crystal, symmetry, case, method, result
In3Li5O4, P2, -, r²SCAN, mean distance from the Li site to its 2 nearest neighbours 1.845 Å
ordered Ni2Si0.25Ge0.75, P-6m2, at p = 4 GPa, DFT-LDA, calculated band gap 0.00 eV